DFT results

We ran r2SCAN on carbon at an interstitial site in ordered Ni2Ge0.5Si0.5 (Pnma) and found that its binding energy of one added C atom is -2.93 eV, its volume that one added C atom takes up is 7.8 Å³ and its change of the cell's net moment with one C atom added is 0.00 μB.